Computed values

* Sr3As4 (Fdd2, no. 43), O_As defect, site 16b at 0.09 0.33 0.48, in the growth that favours it most: r2SCAN+rVV10 with HSE06 band edges (remark: further charges may be stable) formation energy at the VBM for charge state +1 1.50 eV, formation energy at the VBM for charge state -1 2.29 eV
* ordered TiGe0.25Si0.75 (P2_1/m, no. 11), V_Ti^0 defect, site 2e at 0.37 0.25 0.34, Ti-rich: DFT (r2SCAN) formation energy 3.1 eV